1. NiCoSi4 (R-3m, No. 166), uniaxial ε_[0001] = -2.4%, ε⊥ = 0: vdW-DF-cx density of states within about 0.4 eV of the Fermi energy 0.207 states/eV per atom
2. TiHf2N3 (C2/m, No. 12), uniaxial ε_[001] = -3%, ε⊥ = 0: WC density of states within about 0.4 eV of the Fermi energy 0.328 states/eV per atom, strain energy 16.04 meV/atom, uniaxial stress (tension positive) -16.41 GPa
3. Cu3O4 (I4_1/amd, No. 141): DFT-PBEsol density of states within about 0.4 eV of the Fermi energy 0.756 states/eV per atom
4. Zr6C5N (P-3m1): DFT (LDA) density of states within about 0.4 eV of the Fermi energy 0.177 states/eV per atom
5. Pd2Si (Pnnm): DFT-PBEsol density of states within about 0.4 eV of the Fermi energy 0.431 states/eV per atom
6. ordered Hf0.5Zr0.5N (C2/m, No. 12), ordered C2/m structure: DFT-PBE density of states within about 0.4 eV of the Fermi energy 0.306 states/eV per atom
7. PdTiSi2 (Pmc2_1, No. 26): DFT-PBEsol density of states within about 0.4 eV of the Fermi energy 0.535 states/eV per atom
8. MoReO6 (P4/nmm, No. 129), (001) biaxial strain, ε = -1.5%: DFT-PBEsol density of states within about 0.4 eV of the Fermi energy 0.176 states/eV per atom
9. NiCoV2Si8 (R3m, No. 160), (0001) biaxial strain, ε = +1%: rev-vdW-DF2 density of states within about 0.4 eV of the Fermi energy 0.465 states/eV per atom, strain energy 2.735 meV/atom, average in-plane normal stress (+ tensile, − compressive) 2.888 GPa
10. SnZrHf2Se8 (R3m, No. 160): DFT (r2SCAN) density of states within about 0.4 eV of the Fermi energy 0.290 states/eV per atom
11. Pd3P (Pnma): DFT (r2SCAN) density of states within about 0.4 eV of the Fermi energy 0.361 states/eV per atom
12. Mn2Ti Laves phase, (0001) biaxial strain, ε = +2%: DFT-PBE density of states within about 0.4 eV of the Fermi energy 1.327 states/eV per atom
13. Si2SbAsTe5 (P3m1, No. 156), P3m1 atomic arrangement with 10% mixed pairs: DFT (LDA) density of states within about 0.4 eV of the Fermi energy 0.342 states/eV per atom
14. Ti2NbHfO8 (Pmmm, No. 47), under an applied pressure of 8 GPa: AM05 density of states within about 0.4 eV of the Fermi energy 0.393 states/eV per atom
15. Zr4Co7Ge6 (Im-3m), +3.6% biaxial strain in the (111) plane, other dimensions held: DFT-PBE density of states within about 0.4 eV of the Fermi energy 0.621 states/eV per atom, strain energy 42.94 meV/atom, average in-plane normal stress (+ tensile, − compressive) 12.05 GPa
16. Cr2Nb2C3Si (P3m1): DFT-PBEsol (remark: doubtful) density of states within about 0.4 eV of the Fermi energy 0.687 states/eV per atom, DOS spin polarization near EF 16.37 %, max. atomic spin moment ms 1.364 μ_B